Computed values

- pristine nickel (111) substrate, surface Ni atom (bonded to 9 Ni, and to C of the adsorbate; 0.1 Å above the adsorbate-free surface's top heavy atom; one of 6 alike) beside reacted Mo(CO)6 (split into C5MoO5 (on Ni) and CO (on Ni)), adsorption density 1.20 nm⁻²: r2SCAN+rVV10 (remark: other products may be lower) lower end of the Ni–Ni bond-length range 2.44 Å, largest bonded Ni–Ni distance 2.54 Å, surface–adsorbate Ni–C bond length 1.92 Å